Computed values

Compound & Symmetry & observed & Theory & Heat of formation [eV per atom] \\
\hline
hexagonal NaTaB4 & P6/mmm, hexagonal & - & DFT-r2SCAN & -0.4 \\
tetragonal Sc4Rh & I4/m, tetragonal & - & r²SCAN+rVV10 & -0.4 \\
MgS & F-43m & MgS (Fm-3m): formation enthalpy = -346 kJ/mol (298.15 K) & HSEsol & -1.6 \\
tetragonal yttrium platinum borocarbide & I4/mmm, tetragonal & - & DFT-r2SCAN & -0.7 \\
rhombohedral ordered HoTe0.2S0.8 & R-3m, rhombohedral & - & r²SCAN+rVV10 & -2.1 \\
tetragonal CuHg2AlS4 & I-42m, tetragonal & - & r²SCAN+rVV10 & -0.6 \\
Magnéli phase V5O9 & P-1 & formation enthalpy = -3380.4 kJ/mol, or -2.5025 eV/atom (298 K) & r²SCANh & -2.8 \\
hexagonal MnNiAl & P63/mmc, hexagonal & - & DFT-r2SCAN & -0.4 \\